r2SCAN+rVV10 gives the reaction Se-Se + H2 → Se-H + H-Se of one molecule with one Se-Se bond in non-crystalline As2Se3 (at one 2.36 Å bond picked as typical, with the attacked Se bonded to 1 Se and 1 As, and the leaving Se to 1 Se and 1 As at an angle of 97° to the bond, with the molecule beside it, before it reacts) (remark: a learned potential made the glass) a Bader charge on the attacked Se atom of -0.16 e, a QTAIM charge of the leaving Se atom of -0.20 e, an atoms-in-molecules (AIM) net charge of the molecule's attacking hydrogen of -0.05 e and a partial charge (Bader) on the transferred H of 0.01 e.